DFT results

When CuNbO3 (space group No. 14) is calculated with PBEsol (remark: without LO-TO splitting), the ω_max(Γ) is 793 cm^-1. We ran r²SCAN on Sc6C (space group No. 162) and found that its density of states within about 0.2 eV of the Fermi energy is 1.584 states/eV per atom, its G_H is 24.22 GPa, its E_Hill is 63.95 GPa, its C11 is 112.5 GPa, its C12 is 47.14 GPa and its C13 is 20.92 GPa. When Ba4GeBr10 (space group No. 87) is calculated with r²SCAN, the volume is 36.2 Å3/atom. When Ba2ScTaO6 (space group No. 25) is calculated with MS2, the volume is 14.1 Å3/atom. We ran r²SCAN on YPd2Ge2 (space group I4/mmm) and found that its volume is 18.2 Å3/atom. We ran MACE-MPA-0 (machine-learned potential) on MgSnS2 (space group No. 123) and found that its volume is 21.9 Å3/atom. When Ni2Co7 (space group No. 71) is calculated with r²SCAN, the volume is 10.7 Å3/atom. We ran LDA on Ir2CoPt (space group P4mm) (spins up-up-down-down) (remark: doubtful) and found that its E − E(parallel-spin start) is 34.00 meV per Co atom. We ran PBEsol on RbErS2 (space group No. 166) (at p = 2 GPa) and found that its volumetric strain is -4.020 %. We ran r²SCAN on Ni4Cu5Al3 (space group P3m1) and found that its ΔE_f is -0.28 eV/atom. When Zr4FeIr3 (space group I4/mmm) is calculated with PBEsol+DMFT, the highest long-lived on-site d-electron moment in the paramagnetic (PM) phase is 1.526 μB and the max. instantaneous d moment is 2.111 μB. When Mn5CoSn6 (space group No. 71) is calculated with HSE12s (remark: doubtful), the volume is 23.0 Å3/atom. We ran MACE-MPA-0 (machine-learned potential) on Fe2CrCSn (space group No. 123) and found that its G_H is 86.25 GPa, its E_Hill is 218.6 GPa, its C11 is 320.8 GPa, its C12 is 115.2 GPa, its C13 is 71.87 GPa and its C33 is 265.0 GPa. We ran PBEsol on ZrCo5NiGe6 (space group No. 35) and found that its density of states within about 0.4 eV of the Fermi energy is 0.723 states/eV per atom, its spin polarisation near the Fermi level is 1.36 % and its maximum local spin moment is 0.127 μB. We ran MS-B86bl on ErSeI (space group No. 59) (remark: not the ground state) and found that its density of states within about 0.2 eV of the Fermi energy is 1.123 states/eV per atom, its spin polarisation near the Fermi level is -94.98 % and its maximum local spin moment is 2.781 μB. When P (space group No. 166) (uniaxial [0001] strain of +1.2%) is calculated with LDA, the strain energy per atom is 0.237 meV/atom and the σ (uniaxial, tension positive) is 0.284 GPa.